| formula | space group | system | functional | result |
|---|---|---|---|---|
| Be2 Cu1 Ru1 | Fm3̄m | - | r²SCAN | density ρ 7.61 g/cc; energy relative to the most stable decomposition products 71 meV/atom; crystal binding energy relative to isolated atoms 4.70 eV atom⁻¹; DOS at E_F 0.26 per eV per atom |
| BaPbGa4O8 | Imm2 | - | HSE06 | mean atomic volume 14.9 Å³/atom |
| Ba1 Sb3 | C2/m | - | r2SCAN+rVV10 | mean atomic volume 34.8 Å³/atom |
| Cs1 Hg1 Sc1 Se3 | Cmcm | - | HSE06 | computed band-gap energy 2.28 eV |
| F1 Mo1 O4 Rb3 | R3m | temperature: 200 | Boltzmann equation in PET-MAD, on a structure that the potential relaxed and DFT didn't | direction-averaged lattice thermal conductivity at 200 K from the phonon BTE with a machine-learning interatomic potential 0.93 W/m-K; lattice thermal conductivity along the most conductive direction at 200 K from the Boltzmann transport equation with a machine-learned potential 0.98 W/m-K; smallest eigenvalue of κ_lat (ML potential, phonon BTE, T = 200 K) 0.83 W/m-K; MLIP-based Boltzmann-transport lattice thermal conductivity anisotropy (highest/lowest direction) at 200 K 1.19; isotopically pure mean κ_L at 200 K (MLIP, BTE) 0.94 W/m-K; phonon ⟨Γ/ω⟩ at 200 K (MLIP, BTE) 7.4 % |
| Cs4CdC16 | P-3m1 | - | PBEsol | net magnetic moment μ 0.00 μB per atom |
| Ba2 O6 Pd1 Ti1 | P3m1 | - | HSE06 | mean atomic volume 14.9 Å³/atom |
| HF | Cmc21 | - | PBE0 | mean atomic volume 11.2 Å³/atom |